We ran HSE06+D3(BJ) on LaHBr2 (space group P63/mmc) and found that its volume is 24.1 Å³ per atom.